1. α-cristobalite SiO$_{2}$(101) surface with 4.9 single silanol groups/nm², reaction O-H* + SiMe3(NHSiMe3) → O-SiMe2(NHSiMe3)* + CH4 (first ligand exchange), 1.63 nm² cell: HSE06-D3(BJ)//r2SCAN+rVV10 (remark: r2SCAN+rVV10 missed its lab check on barriers) activation barrier (from the adsorbed state) 1.90 eV, transition-state energy (relative to the separated reactants) 0.88 eV, reverse barrier (from the adsorbed products) 3.30 eV, overall barrier (largest rise from any state to a later one, desorption included) 1.90 eV
2. H-passivated Si(100)-2×1 with each dimer atom bonded to one H, reaction SiCl4 → SiCl3* + Cl* (opening one of the surface's Si-Si bonds), 1.18 nm² cell: ωB97M-V//r2SCAN+rVV10 (remark: r2SCAN+rVV10 missed its lab check on barriers; other bonds change too) activation barrier (from the adsorbed state) 2.35 eV, transition-state energy (relative to the separated reactants) 1.95 eV
3. otherwise H-covered Si(001)-2×1, reaction SiH3Cl(g) → SiH2Cl* + H* (dissociative adsorption) at the two atoms of one dimer (bare Ge and bare Ge), 2.36 nm² cell: HSE06-D3(BJ)//r2SCAN+rVV10 (remark: r2SCAN+rVV10 missed its lab check on barriers) activation barrier (from the adsorbed state) 0.38 eV, transition-state energy (relative to the separated reactants) -0.10 eV, reverse barrier 1.90 eV, overall barrier (largest rise from any state to a later one) 0.38 eV
4. β-Si3N4(0001) with 6.0 NH2 and 6.0 NH per nm², etch step (*N)2(*NH)Si(OH) + H2O(g) → (*N)2Si(OH)2···*NH2 (H2O adding across the Si-N back bond (to *NH)), 1.50 nm² cell: RPBE//r2SCAN+rVV10 (remark: r2SCAN+rVV10 missed its lab check on barriers) activation barrier (from the adsorbed state) 2.39 eV, transition-state energy (relative to the separated reactants) 2.14 eV, reverse barrier 0.41 eV